gaseous RuCpEt(CO)2, name: dicarbonyl(cyclopentadienyl)(ethyl)ruthenium by ωB97X-D3(BJ) → shortest Ru–C bond length (central atom to ligand) 1.862 angstrom, longest Ru–C distance from the central atom to a ligand 2.262 angstrom, smallest angle subtended at ruthenium by two bonded carbon atoms 87 °, maximum C–Ru–C valence angle 92 °, ∠(C–Ru–Cp)_min 120 °, maximum C–Ru–Cp_cent angle 130 °